{"compound": "C16H12Cl2HgN4O2", "space_group": "P-1, no. 2", "method": "r2SCAN+rVV10", "EFG V_zz (Hg) [×10²¹ V/m²]": -45.6, "EFG asymmetry (Hg)": 0.26, "abs(C_Q) for Hg [MHz]": 427, "position of the highest-frequency peak in the mercury NQR spectrum [MHz]": 216}
{"compound": "Sr3Au2P4", "space_group": "C2/m, no. 12", "method": "r2SCAN", "EFG V_zz (Au) [×10²¹ V/m²]": 36.9, "EFG asymmetry (Au)": 0.17, "abs(C_Q) for Au [MHz]": 488, "position of the highest-frequency peak in the gold NQR spectrum [MHz]": 245}
{"compound": "Sr8PdAu2", "space_group": "C2/m, no. 12", "method": "r2SCAN", "EFG V_zz (Au) [×10²¹ V/m²]": -11.6, "EFG asymmetry (Au)": 0.34}
{"compound": "Zr2PdAu", "space_group": "P4/mmm", "method": "r2SCAN", "EFG V_zz (Au) [×10²¹ V/m²]": -17.5, "EFG asymmetry (Au)": 0.00, "abs(C_Q) for Au [MHz]": 232, "position of the highest-frequency peak in the gold NQR spectrum [MHz]": 116}
{"compound": "Y3Au3Bi4", "space_group": "I-43d", "method": "r2SCAN+rVV10", "EFG V_zz (Au) [×10²¹ V/m²]": 0.85, "EFG asymmetry (Au)": 0.00, "abs(C_Q) for Au [MHz]": 11.3, "position of the highest-frequency peak in the gold NQR spectrum [MHz]": 5.64}
{"compound": "Sr2AuZn4Al3", "space_group": "P-4m2, no. 115", "method": "r2SCAN", "EFG V_zz (Au) [×10²¹ V/m²]": 13.3, "EFG asymmetry (Au)": 0.00}
{"compound": "IrGa3", "space_group": "Cmcm", "method": "r2SCAN", "EFG V_zz (Ir) [×10²¹ V/m²]": 20.4, "EFG asymmetry (Ir)": 0.59, "abs(C_Q) for Ir [MHz]": 403, "position of the highest-frequency peak in the iridium NQR spectrum [MHz]": 213}
{"compound": "Mg2NiIr3Ge4", "space_group": "P-4m2", "method": "r2SCAN", "EFG V_zz (Ni) [×10²¹ V/m²]": 0.16}